{"compound": "Sr2SiGeS6", "space_group": "Fm-3m", "method": "r2SCAN", "remark": "doubtful: the cell and its end members may not have kept one structure", "energy of mixing from SrSiS3 and SrGeS3 in the Pm-3m structure [meV/atom]": -11.43}